First-principles data

AlIr (Pm-3m), 0.2 at.% Al-rich; PBEsol + transition-state theory with r²SCAN vibrations (remark: the same calculation in r2SCAN missed its lab check on diffusion in compounds; pairs of vacancies form at almost no cost in this crystal; a lower path may exist); local Arrhenius slope −kB ∂ln D/∂(1/T) at 300 °C for net-transport, non-tracer D of whole formula units: 3.34 eV; log10 D of whole formula units (D in cm²/s, net transport, not tracer) at 100 °C: -47.7; log10 D of whole formula units (D in cm²/s, net transport, not tracer) at 300 °C: -32.0; log10 D of whole formula units (D in cm²/s, net transport, not tracer) at 400 °C: -27.6; Arrhenius prefactor of the formula-unit diffusivity for net mass transport, non-tracer: 0.002 cm²/s